Calculated properties

Crystal; Method; Smallest distance between two Ir atoms [Å]
the Σ33 (225)[1-10] symmetric tilt grain boundary in fcc Ir; r2SCAN; 2.49